formula	space group	system	method	remark	result
Fe6Co	-	slab cut parallel to the (11-20) plane, slab thickness ca. 10 Å, Miller indices {321} referred to the underlying cubic lattice	HSE06	-	density of states N(E) averaged over approximately EF ± 0.2 eV 0.345 states/eV per atom; spin polarization near EF -30.51 %; max. atomic spin moment ms 3.178 Bohr magnetons
Ta3RhCo8	P2/m, #10	titanium at the tantalum position (TiTa) (next to 10 Co and 2 Rh), 1 of 6 replaced	GGA-PBEsol	-	substitutional energy -0.2 eV
BaV2F6	P-31m, #162	-	HISS	not the ground state	max. atomic spin moment ms 2.472 Bohr magnetons
Rb2LiAlH6 (110) surface	Fm-3m, #225	slab thickness = 8.4 Å	HISS	doubtful: it includes the strain energy of another functional's geometry	E_surf 0.4 J/m²
LuLi2Ag3	P-3m1, #164	-	AM05	doubtful: it includes the strain energy of another functional's geometry	enthalpy of mixing ΔH_mix from the C2/m end members LuAg5 and LuLi5 -129.4 meV atom⁻¹
YScPd2Ga2	P-3m1	(11-20) surface, 6.6 Å film	GGA-PBEsol	-	work function Φ 4.0 eV
Mn2Ta2O7	C2/m, #12	vanadium at the tantalum position, 1 of 6 replaced	r²SCAN50	not the ground state	theoretical widest gap in the density of states around EF 6.899 eV; theoretical energy of the lowest unoccupied state relative to the highest occupied state 6.899 eV; total magnetization of the cell 30 Bohr magnetons; max. atomic spin moment ms 4.480 Bohr magnetons
MgInVCl6 (11-20) surface	P312, #149	slab thickness = 9.5 Å	r²SCAN+rVV10	-	electron affinity (EA) 5.8 eV
TaAs2 (010) surface	C2/m, #12	slab thickness = 10.1 Å	GGA-PBEsol	-	E_surf 1.9 J/m²
Pd2AuSn	P4/mmm	neutral Au-on-Pd antisite, 32-atom cell, from the pure elements	GGA-PBEsol	-	energy of formation 0.8 eV
Ta6MoC7	C2/m, #12	neutral vacant tantalum site (VTa) (site 1 of 3), supercell of 42 atoms	SG4	-	density of states N(E) averaged over approximately EF ± 0.4 eV 0.296 states/eV per atom
Sr2TiPbO6	P21/c	neutral O vacancy (site 1 of 3), 40-atom cell, from the pure elements	GGA-PBEsol	-	energy of formation 2.3 eV
Mg2CdO3	Cc, #9	-	MACE-MPA-0 (machine-learned potential)	-	average volume per atom 14 A^3/atom
Au6In	P4/mmm, #123	magnesium at the indium position (MgIn), 1 of 4 replaced	r²SCAN	-	a-axis lattice constant 4.038 Å; c 8.252 Å; average distance from the dopant site to its 12 nearest neighbors 2.901 Å; volume change per atom -0.695 %
NiGaO3	R-3	(001) surface, 8.8 Å film	r²SCAN	-	electron affinity (EA) 5.2 eV
Cr2Rh2C	R-3m	(10-11) surface, 9.3 Å film	GGA-PBEsol	-	average nearest-neighbour interatomic distance 2.173 Å; slab thickness between the outermost nuclei 8.431 Å; shortest interatomic contact 1.917 Å